DFT results

DFT-LDA gives W₂MoSi₆ (space group C222) (-3.6% biaxial strain in the (010) plane, other dimensions held) an energy relative to the unstrained cell of 71.13 meV/atom and a mean in-plane stress, positive in tension of -26.09 GPa. PET-OMat-S (machine-learned potential) gives a sheet of GeP (-2.4% biaxial strain in its plane) an energy relative to the unstrained cell of 11.27 meV/atom and a mean in-plane stress, positive in tension of -2.494 N/m. r²SCAN predicts that BeCd4Se2Te3 (space group Cm) (+1% uniaxial strain along [001]) has an energy relative to the unstrained cell of 0.277 meV/atom and a uniaxial stress, positive in tension of 0.332 GPa. SevenNet-l3i5 (machine-learned potential) gives InGaZnO₄ (space group R3m) (+0.5% uniaxial strain along [11-20]) an energy relative to the unstrained cell of 0.133 meV/atom and a uniaxial stress, positive in tension of 0.698 GPa. EAM (force field) gives Ni₂AgCuAl₂ (space group Amm2) (+3.6% biaxial strain in the (001) plane) (remark: doubtful: it relaxed to a cell whose proportions differ from the given one's by over 8%) an energy relative to the unstrained cell of 16.10 meV/atom and a mean in-plane stress, positive in tension of 4.147 GPa. GGA-PBEsol predicts that MnPtTe₂ (space group Imm2) (+3.6% biaxial strain in the (001) plane, other dimensions held) (remark: doubtful) has an energy relative to the unstrained cell of 28.27 meV/atom. GGA-PBE gives antifluorite K₂Te (+1% biaxial strain in the (110) plane) an energy relative to the unstrained cell of 0.665 meV/atom and a mean in-plane stress, positive in tension of 0.230 GPa. PET-OMAD-S (machine-learned potential) gives Sn₅SiGe₆ (space group P31m) (+3% shear strain between [1-100] and [11-20]) an energy relative to the unstrained cell of 1.947 meV/atom and a shear stress of 0.769 GPa. r²SCAN predicts that YCuOS (space group Pmm2) (+1.6% biaxial strain in the (001) plane) has an energy relative to the unstrained cell of 5.150 meV/atom and a mean in-plane stress, positive in tension of 3.129 GPa. MACE-MPA-0 (machine-learned potential) predicts that In₃AlO₆ (space group R3) (+1.8% shear strain between [1-100] and [0001]) has an energy relative to the unstrained cell of 0.862 meV/atom and a shear stress of 1.286 GPa. rigid-ion Morse (force field) gives ferroelectric orthorhombic ZrO₂ (-1.2% uniaxial strain along [100]) an energy relative to the unstrained cell of 2.140 meV/atom and a uniaxial stress, positive in tension of -5.080 GPa. GGA-PBEsol predicts that AgAlPt₃O₈ (space group R3m) (+2% biaxial strain in the (0001) plane) has an energy relative to the unstrained cell of 8.353 meV/atom and a mean in-plane stress, positive in tension of 5.884 GPa. r²SCAN predicts that HfRhGe (space group P-62m) (+2% uniaxial strain along [0001], other dimensions held) (remark: doubtful) has an energy relative to the unstrained cell of 4.946 meV/atom. GFN1-xTB (tight binding) gives GaAlAsP (space group Pm) (-3% uniaxial strain along [010]) an energy relative to the unstrained cell of 6.235 meV/atom and a uniaxial stress, positive in tension of -3.088 GPa. DFT-LDA predicts that Ru₅Ir (space group P6̄m2) (+2.4% uniaxial strain along [1-100], other dimensions held) has an energy relative to the unstrained cell of 14.90 meV/atom and a uniaxial stress, positive in tension of 14.52 GPa. PET-OMat-S (machine-learned potential) predicts that paraelectric hexagonal YMnO₃ (space group P6₃/mmc) (+2% biaxial strain in the (10-10) plane) has an energy relative to the unstrained cell of 7.352 meV/atom and a mean in-plane stress, positive in tension of 4.437 GPa. GGA-PBEsol predicts that sanmartinite (ZnWO₄) (-0.75% uniaxial strain along [100]) has an energy relative to the unstrained cell of 0.352 meV/atom and a uniaxial stress, positive in tension of -1.155 GPa. PET-OMat-S (machine-learned potential) gives orthorhombic MgSiN₂ (space group Pna2₁) (+2.25% shear strain between [010] and [001]) an energy relative to the unstrained cell of 2.124 meV/atom and a shear stress of 2.788 GPa. DFT-LDA predicts that BaAgAs (space group P63/mmc) (+3% biaxial strain in the (10-10) plane) has an energy relative to the unstrained cell of 14.45 meV/atom and a mean in-plane stress, positive in tension of 2.933 GPa. PET-OMat-S (machine-learned potential) gives spinel MgRh₂O₄ (-1% uniaxial strain along [001]) an energy relative to the unstrained cell of 0.459 meV/atom and a uniaxial stress, positive in tension of -1.229 GPa. CHGNet 0.3.0 (machine-learned potential) predicts that calcite-type ScBO₃ (-1% biaxial strain in the (11-20) plane) has an energy relative to the unstrained cell of 1.529 meV/atom and a mean in-plane stress, positive in tension of -2.390 GPa. MACE-MPA-0 (machine-learned potential) predicts that MgSc2V2Cd (space group Cmmm) (+1.6% biaxial strain in the (001) plane) has an energy relative to the unstrained cell of 2.397 meV/atom and a mean in-plane stress, positive in tension of 1.174 GPa. MACE-MPA-0 (machine-learned potential) gives PbTiO₃ (space group Amm2) (+2% biaxial strain in the (001) plane) an energy relative to the unstrained cell of 9.112 meV/atom and a mean in-plane stress, positive in tension of 5.394 GPa. rev-vdW-DF2 gives GeBiSb3Te7 (space group P3m1) (-3.6% biaxial strain in the (0001) plane, other dimensions held) an energy relative to the unstrained cell of 27.43 meV/atom and a mean in-plane stress, positive in tension of -4.136 GPa.